Simulation summary

When the (110) surface of Fe5Pt4Pd [P2/m] (9.2 Å film) is calculated with vdW-DF, the magnetization M is 1.69 μ_B/atom.
We ran HSE12s on the Pb(Mo) defect in AlMo2TiC2 [#194] (1 in every 16 substituted) and found that its electronic DOS in a window of about ±0.4 eV centered on the Fermi energy is 0.368 states/eV per atom.
We ran r²SCAN+rVV10 on a (010)-oriented surface of Al6Ni5Pt [#65] (thickness t = 18.5 Å) and found that its WF is 4.89 eV.
We ran PBEsol+DMFT on the neutral V(Pt) defect in PtMn3N [#115] (40-site supercell) and found that its largest lasting magnetic moment of any d shell in the paramagnetic regime is 3.294 Bohr magnetons and its largest equal-time local magnetic moment of any d shell is 3.522 Bohr magnetons.
We ran DFT-PBEsol on HfZr2N [Cmc21] and found that its bulk modulus is 142 GPa.
We ran DFT-HSE06 on a (101)-oriented surface of Pb2AlHf5 [#140] (thickness t = 9.8 Å) (remark: doubtful: it includes the strain energy of another functional's geometry) and found that its surface formation energy is 1.63 J m-2.
We ran HSE06+D3 on SnTiHfSe2S4 [#8] and found that its ΔE_mix vs. Cm HfTiSnS6 and Cm HfTiSnSe6 is -15.08 meV/atom.
When a neutral Ni interstitial in Pd3NiSe4 [P42/m] (32-atom cell, from the pure elements) is calculated with DFT-r2SCAN, the formation energy E_f is 1.07 eV.
When Al3Co2Si [#227] is calculated with HISS, the bulk modulus is 181 GPa.
When CuAg2Mg [#119] is calculated with DFT-r2SCAN, the unit-cell parameter a is 3.959 angstrom and the length of lattice vector c is 8.148 angstrom.
We ran DFT-r2SCAN on InAuNiRh [#216] and found that its unit-cell parameter a is 6.259 angstrom.
When a neutral S-on-Se antisite (site 1 of 2) in Mo2S3Se [R3m] (36-atom cell, from the pure elements) is calculated with r²SCAN+D3(BJ), the formation energy E_f is -0.55 eV.